According to B3LYP-D4/C-PCM with no outer waters, the aqueous [MoCl(OH)3(H2O)2] complex (distorted octahedral, triplet) has a bond length from Mo to Cl of 2.407 Å, a shortest bond length from Mo to hydroxide of 1.913 Å, a longest bond length from Mo to hydroxide of 1.954 Å, a shortest bond length from Mo to water of 2.206 Å and a longest bond length from Mo to water of 2.316 Å.

According to B3LYP-D4/C-PCM with no outer waters, the aqueous [MoCl3(H2O)3] complex (S = 3/2 state in an octahedral environment) has a bond length from Mo to Cl of 2.418 Å and a bond length from Mo to water of 2.212 Å.